PET-OMat-S (machine-learned potential) run on Rb3PtH5 (P4/mbm), neutral Rb interstitial, 36-atom cell, from the pure elements finished: energy of formation = 0.76 eV
SevenNet-l3i5 (machine-learned potential) run on In5AlP5As (#8), neutral O interstitial (O_i), 36-atom supercell, referenced to the pure elements finished: energy of formation = -2.13 eV
r2SCAN meta-GGA run on Cd3SSe2 (#156), neutral missing Se atom (VSe) (site 3 of 4), 36-atom supercell, referenced to the pure elements finished: energy of formation = 3.06 eV
SevenNet-l3i5 (machine-learned potential) run on Sc3O (#193), neutral missing O atom (VO), in the oxygen-rich limit, using a cell of 24 atoms finished: energy of formation = 6.51 eV
r2SCAN+SOC run on AgSn2InTe4 (P2/m), neutral Ag vacancy, 32-atom cell, from the pure elements (remark: doubtful: it includes the strain energy of another functional's geometry) finished: energy of formation = 0.12 eV
DFT (PBEsol) run on MgRh2PdB (#123), neutral antisite Pd on the Rh sublattice (PdRh), 30-atom supercell, referenced to the pure elements finished: energy of formation = -0.47 eV
PET-OMat-S (machine-learned potential) run on InGa6AlN8 (#156), neutral missing Ga atom (VGa) (site 2 of 6), 48-atom supercell, referenced to the pure elements finished: energy of formation = 6.49 eV
HSE06 hybrid DFT run on RhBi4 (C2/m), neutral Rh vacancy, 30-atom cell, Rh-rich (remark: doubtful: it includes the strain energy of another functional's geometry) finished: energy of formation = 1.48 eV